AsGa3PSb (P3m1, trigonal) was studied in PBEsol, where its calculated E_gap (HOMO-LUMO) equals 0.000 eV.

Within r2SCAN+rVV10, a (001)-oriented surface of Al2Cu intermetallic (C2/m, monoclinic) (9.0 Å thick) is found to have an electron work function of 4.22 eV.

Within r2SCAN+rVV10, the aluminum sulfide Al2S3 (R-3c, rhombohedral) is found to have an arithmetic mean of the Voigt and Reuss shear moduli of 60.51 GPa, a Young's modulus (Voigt–Reuss–Hill average) of 153.0 GPa, a c11 of 196.3 GPa, a c12 of 73.42 GPa, a c13 of 58.77 GPa and a c33 of 200.6 GPa.

Within r2SCAN, the niobium tungsten molybdenum selenide NbW2MoSe8 (Pmm2, orthorhombic) is found to have a DOS within ~0.4 eV of E_F of 0.244 states/eV per atom.

Within PBEsol, the strontium copper oxide SrCu2O3 (Pmmn, orthorhombic) is found to have a DOS within ~0.4 eV of E_F of 0.326 states/eV per atom.

Within LDA, carbon on the nitrogen site (next to 1 Al, 1 Ga and 2 In) in indium gallium aluminum nitride InGa2Al3N6 (Cm, monoclinic) (substitution level 1/18) is found to have a calculated width of the largest electronic gap close to E_F of 1.427 eV and a calculated E_gap (HOMO-LUMO) of 0.064 eV.

Within rev-vdW-DF2, a neutral Bi-on-Si antisite in Ca6BiSiN2 (Fm-3m) (40-atom cell, from the pure elements) (remark: doubtful: it includes the strain energy of another functional's geometry) is found to have a formation energy E_f of -2.18 eV.

A (100)-oriented surface of Li2Ag5 intermetallic (C2/m, monoclinic) (9.7 Å thick) was studied in PBEsol, where its surface formation energy equals 1.13 J m-2.